1. WS2, neutral S vacancy in a sheet, 36-atom cell: DFT-HSE06 electron affinity (EA) 4.10 eV
2. Pt2S2SeTe (space group P3m1): PBE+D3(BJ) E<sub>f</sub> -0.36 eV/atom